Calculated properties

GeLa₈P₅ (I4̄)
functional: r2SCAN
bulk modulus K: 66 GPa